At the PBEsol level, Zn4CdSeTe4 (R3m, no. 160) shows a minimum optical phonon frequency ω_min at the Γ point (imaginary modes negative) of 25.49 1/cm, a mean κ_lat (T = 300 K) of 4.485 W m⁻¹ K⁻¹, a lattice thermal conductivity perpendicular to the c axis at 300 K of 5.039 W m⁻¹ K⁻¹ and a mean κ_lat of the monoisotopic crystal at T = 300 K of 4.585 W m⁻¹ K⁻¹. At the PET-OMat-S+D3(BJ) (machine-learned potential) level, Na2Cs4AsP (P-6m2, no. 187) shows a minimum optical phonon frequency ω_min at the Γ point (imaginary modes negative) of 34.58 1/cm. According to PBEsol, SrRuO3 (I4/mcm) (+1% uniaxial strain along [001]) has a minimum optical phonon frequency ω_min at the Γ point (imaginary modes negative) of -61.66 1/cm. At the PBEsol level, YNi2Zn3 (P6/mmm) shows a minimum optical phonon frequency ω_min at the Γ point (imaginary modes negative) of 96.19 1/cm, a ρab (phonon-limited, 300 K) of 16.93 micro-ohm cm, a c-axis resistivity due to electron-phonon scattering at 300 K of 7.731 micro-ohm cm, a λep of 0.335 and an electronic mean free path at T = 300 K of 8.088 nm.